First-principles data

## Tb-doped m-ZrO2 (P21/c), 12.5 cat% Tb, with 3.12% compensating O vacancies, stress-free, one quasi-random Zr28Tb4O62 cell
r²SCAN+rVV10 results
remark: not checked against measurements
Hill bulk modulus: 179 GPa
Hill shear modulus: 84 GPa

## HfO2 in the monoclinic P21/c phase, anion-doped with S on 1.56% of anion sites, stress-free, Hf32O63S cell
r²SCAN+rVV10 results
remark: not checked against measurements
Hill bulk modulus: 187 GPa
Hill shear modulus: 105 GPa

## polar Pca2₁ ZrO2 with cation-site fractions of 6.25% Mg and 6.25% Mo, stress-free, one quasi-random Zr28Mg2Mo2O64 cell
r2SCAN results
remark: not checked against measurements
Hill bulk modulus: 157 GPa
Hill shear modulus: 91 GPa

## polar orthorhombic (Pca21) Hf0.25Zr0.75O2 with Ti on 3.12% of the cation sites, stress-free, one quasi-random Zr24Hf7TiO64 cell
r²SCAN+rVV10 results
remark: not checked against measurements
Hill bulk modulus: 204 GPa
Hill shear modulus: 110 GPa

## polar Pca2₁ ZrO2 with cation-site fractions of 6.25% Sr and 12.5% Ta, stress-free, one quasi-random Zr26Ta4Sr2O64 cell
PBEsol results
remark: not checked against measurements
Hill bulk modulus: 193 GPa
Hill shear modulus: 90 GPa

## cation–anion codoped Pca2₁ HfO2 (La on 6.25% of cation sites, H on 3.12% of anion sites), stress-free, one quasi-random Hf30La2O62H2 cell
HSE06 results
remark: not checked against measurements
Hill bulk modulus: 204 GPa
Hill shear modulus: 108 GPa

## Pca21 Hf0.5Zr0.5O2 with Se replacing 1.56% of the anions, stress-free, one quasi-random Hf16Zr16O63Se cell
r2SCAN results
remark: not checked against measurements
Hill bulk modulus: 208 GPa
Hill shear modulus: 106 GPa

## polar o-HfO2 with 18.8% of the cations replaced by Eu and 4.69% of the O sites left vacant as compensation, stress-free, one quasi-random Hf26Eu6O61 cell
r²SCAN+rVV10 results
remark: not checked against measurements; the polar phase is strongly distorted; a more distorted form of the stress-free polar phase is lower
Hill bulk modulus: 199 GPa
Hill shear modulus: 82 GPa

## Eu-doped m-ZrO2 (P21/c), 12.5 cat% Eu, with 3.12% compensating O vacancies, stress-free, one quasi-random Zr28Eu4O62 cell
r²SCAN+rVV10 results
remark: not checked against measurements
Hill bulk modulus: 176 GPa
Hill shear modulus: 83 GPa

## polar orthorhombic (Pca21) HfO2 with Mg on 3.12% of the cation sites, compensating vacancies on 1.56% of the O sites and uncompensated vacancies on 3.12% of the O sites, stress-free, one quasi-random Hf31MgO61 cell
PBEsol results
remark: not checked against measurements
Hill bulk modulus: 207 GPa
Hill shear modulus: 102 GPa

## cation–anion codoped Pca2₁ Hf0.5Zr0.5O2 (Sc on 3.12% of cation sites, H on 1.56% of anion sites), stress-free, one quasi-random Zr16Hf15ScO63H cell
r²SCAN+rVV10 results
remark: not checked against measurements
Hill bulk modulus: 219 GPa
Hill shear modulus: 113 GPa

## polar orthorhombic (Pca21) HfO2 with Ho on 12.5% of the cation sites and compensating vacancies on 3.12% of the O sites, stress-free, one quasi-random Hf28Ho4O62 cell
LDA results
remark: not checked against measurements
Hill bulk modulus: 224 GPa
Hill shear modulus: 94 GPa

## polar o-Hf0.25Zr0.75O2 with 6.25% of the cations replaced by Mg and 3.12% of the O sites left vacant as compensation, stress-free, one quasi-random Zr23Hf7Mg2O62 cell
LDA results
remark: not checked against measurements
Hill bulk modulus: 215 GPa
Hill shear modulus: 95 GPa

## polar orthorhombic (Pca21) Hf0.5Zr0.5O2 with Se on 6.25% of the anion sites, stress-free, one quasi-random Hf16Zr16O60Se4 cell
LDA results
remark: not checked against measurements
Hill bulk modulus: 204 GPa
Hill shear modulus: 80 GPa

## layer-doped Pca21 ZrO2 (Al cation fraction 12.5%, adjacent cation planes parallel to the ab plane filled in succession, charge compensated by vacancies on 3.12% of the O sublattice), stress-free, Zr28Al4O62 cell
LDA results
remark: not checked against measurements; uncertain, as one strain is very soft
Hill bulk modulus: 202 GPa
Hill shear modulus: 79 GPa

## polar Pca2₁ Hf0.5Zr0.5O2 with cation-site fractions of 3.12% Y and 3.12% P, stress-free, one quasi-random Hf15Zr15YPO64 cell
r²SCAN+rVV10 results
remark: not checked against measurements
Hill bulk modulus: 205 GPa
Hill shear modulus: 102 GPa

## polar orthorhombic (Pca21) Hf0.75Zr0.25O2 with Si on 6.25% of the cation sites, stress-free, one quasi-random Hf23Zr7Si2O64 cell
HSE06 results
remark: not checked against measurements; uncertain, as one strain is very soft
Hill bulk modulus: 145 GPa
Hill shear modulus: 67 GPa

## Pca21 HfO2 with Se replacing 6.25% of the anions, stress-free, Hf32O60Se4 cell
HSE06 results
remark: not checked against measurements
Hill bulk modulus: 196 GPa
Hill shear modulus: 89 GPa